| crystal | symmetry | system | method | result |
|---|---|---|---|---|
| Re2SSe2Te | P3m1 | - | WC | DOS near EF (about ±0.2 eV) 0.817 states/eV per atom |
| Ba2Ni3F10 | C2/m, no. 12 | - | PBE+U | ΔEf -3.1 eV per atom |
| ordered Mo0.5W0.5N | P-6m2, no. 187 | +2.4% biaxial strain in the (10-10) plane, other dimensions held | r²SCAN | DOS near EF (about ±0.2 eV) 0.562 states/eV per atom |
| ScMn2 | P6_3/mmc, no. 194 | - | GGA-PBE | DOS near EF (about ±0.4 eV) 1.101 states/eV per atom |